Within PBEsol, Ga6Al4AsN3P6 (C2) is found to have a hole effective mass (harmonic mean over directions) of 0.268 m₀ and a ΔH$_{mix}$ relative to Ga$_3$Al$_2$N$_2$P$_3$ (I$\bar{4}$m2) and Ga$_3$Al$_2$As$_2$P$_3$ (I$\bar{4}$m2) of 2.374 meV atom⁻¹. Ga$_6$Te$_5$Se (Cm, monoclinic) was studied in r2SCAN+D3(BJ), where its hole effective mass (harmonic mean over directions) equals 0.381 m₀. Rb$_2$KRhCl$_6$ (P$\bar{3}$m1, trigonal) was studied in r2SCAN+rVV10+SOC (remark: doubtful), where its hole effective mass (harmonic mean over directions) equals 5.552 m₀. Within LDA, ordered HgSe$_{0.25}$S$_{0.75}$ (Pm, monoclinic) is found to have a hole effective mass (harmonic mean over directions) of 0.738 m₀.